DFT results

According to transition-state theory on PBEsol, a single cobalt adatom on Al(111) whose surface layer is a quarter Bi (remark: not checked against measurements; the adatom is metastable, as it's lower once it enters or rearranges the surface; the adatom is partly embedded, or the surface buckles under it; the added element's arrangement is assumed; the prefactor is assumed, and may be tenfold off) has a kex per path, adatom ↔ surface atom (T = 25 °C) of 3.2e+10 s⁻¹ and a kex per path, adatom ↔ surface atom (T = 100 °C) of 1.2e+11 s⁻¹.
According to transition-state theory on PBEsol with r2SCAN+rVV10's prefactor, a single Al adatom on Pt(100) (remark: the same calculation in r2SCAN+rVV10 missed its lab check on barriers; the prefactor is assumed, and may be tenfold off) has a kex per path, adatom ↔ surface atom (T = 25 °C) of 160 s⁻¹, a kex per path, adatom ↔ surface atom (T = 100 °C) of 23000 s⁻¹, a kex per path, adatom ↔ surface atom (T = 250 °C) of 6.5e+06 s⁻¹ and a kex per path, adatom ↔ surface atom (T = 400 °C) of 1.5e+08 s⁻¹.
According to transition-state theory on RPBE, a single Rh atom adsorbed on Ni(100) (remark: the same calculation in r2SCAN+rVV10 missed its lab check on barriers; the prefactor is assumed, and may be tenfold off) has a kex per path, adatom ↔ surface atom (T = 25 °C) of 8.7e-06 s⁻¹, a kex per path, adatom ↔ surface atom (T = 100 °C) of 0.029 s⁻¹, a kex per path, adatom ↔ surface atom (T = 250 °C) of 300 s⁻¹ and a kex per path, adatom ↔ surface atom (T = 400 °C) of 51000 s⁻¹.
At the transition-state theory on r2SCAN+rVV10 level, an isolated Ag adatom on Cu(110) under 1.5% biaxial compressive strain (remark: not checked against measurements; the prefactor is assumed, and may be tenfold off) shows a kex per path, adatom ↔ surface atom (T = 25 °C) of 580000 s⁻¹, a kex per path, adatom ↔ surface atom (T = 100 °C) of 1.2e+07 s⁻¹, a kex per path, adatom ↔ surface atom (T = 250 °C) of 3.5e+08 s⁻¹ and a kex per path, adatom ↔ surface atom (T = 400 °C) of 2.3e+09 s⁻¹.
According to transition-state theory on PBEsol, an isolated Ta adatom on Au(111) under 3% biaxial compressive strain (remark: not checked against measurements; the adatom is metastable, as it's lower once it enters or rearranges the surface; functionals disagree on its spin; the prefactor is assumed, and may be tenfold off) has a kex per path, adatom ↔ surface atom (T = 25 °C) of 2.5e+08 s⁻¹, a kex per path, adatom ↔ surface atom (T = 100 °C) of 2.4e+09 s⁻¹, a kex per path, adatom ↔ surface atom (T = 250 °C) of 3.4e+10 s⁻¹ and a kex per path, adatom ↔ surface atom (T = 400 °C) of 1.6e+11 s⁻¹.
According to transition-state theory on PBEsol with r2SCAN+rVV10's prefactor, a single Cu adatom on Ag(100) (remark: the same calculation in r2SCAN+rVV10 missed its lab check on barriers; the prefactor is assumed, and may be tenfold off) has a kex per path, adatom ↔ surface atom (T = 25 °C) of 1300 s⁻¹, a kex per path, adatom ↔ surface atom (T = 100 °C) of 110000 s⁻¹, a kex per path, adatom ↔ surface atom (T = 250 °C) of 1.5e+07 s⁻¹ and a kex per path, adatom ↔ surface atom (T = 400 °C) of 2.5e+08 s⁻¹.
At the transition-state theory on PBEsol with r2SCAN+rVV10's prefactor level, a single Mn atom adsorbed on Nb(100) (remark: the same calculation in r2SCAN+rVV10 missed its lab check on barriers; functionals disagree on its spin; the prefactor is assumed, and may be tenfold off) shows a kex per path, adatom ↔ surface atom (T = 25 °C) of 3.1e-15 s⁻¹, a kex per path, adatom ↔ surface atom (T = 100 °C) of 8.6e-10 s⁻¹, a kex per path, adatom ↔ surface atom (T = 250 °C) of 0.0013 s⁻¹ and a kex per path, adatom ↔ surface atom (T = 400 °C) of 3.7 s⁻¹.